crystal	system	functional	remark	mean nearest-neighbour distance of titanium [Å]	minimum nearest-neighbor bond length d_min of Ti [Å]	d_max(Ti–NN) [Å]	displacement of the Ti atom from its ideal lattice site [Å]	magnetic moment per dopant atom [Bohr magnetons]	mean nearest-neighbour distance at the substitution site in the pristine host [Å]
substitutionally Ti-doped Zn2SnO4 (P4122) (12.5% of Zn sites, 3.1×10²¹ cm⁻³)	periodic array of neutral dopants, site beside 6 O, at the undoped r2SCAN lattice, site symmetry 2	r²SCAN	not checked against measurements	2.066	2.023	2.144	0.03	1.05	2.123